First-principles data

Within revTPSS, a P-on-Se substitution (next to 3 Sb) in a sheet of Bi2Sb4Se6Te3 (1 in 12) is found to have a workfunction of 5.59 eV. the As2BeGe(11-20) surface (R3m) (5.7 Å film) was studied in PBE+D3(BJ), where its workfunction equals 5.31 eV. A (110) film of PtNiGeSi (about 7 Å thick ({110} on the underlying tetragonal axes)) was studied in DFT-PBEsol, where its workfunction equals 5.01 eV. Within DFT-PBE, the (010) surface of Pt2NiCd (C2/m) (6.9 Å film) is found to have a workfunction of 4.45 eV.